Crystal & Functional & Remark & Shortest Cu_ads–Cu_surf distance [Å] & Minimum bond length from adsorbed-species copper to surface aluminum [Å] & Minimum bond length from adsorbed-species carbon to surface aluminum [Å] & Length of the Cu–P bond in the adsorbed state [Å] & Longest C–P bond in the adsorbed species [Å] & Maximum C–C bond distance in the adsorbate [Å] \\
\hline
Cu(P(CH3)3)Cp adsorbed on Al/Cu-terminated θ-CuAl2(101) & rev-vdW-DF2 & a bond is so stretched that an adsorbate may be little more than its pieces; some starts fell apart, so it may be short-lived & 2.38 & 2.51 & 2.18 & 2.26 & 1.84 & 1.45 \\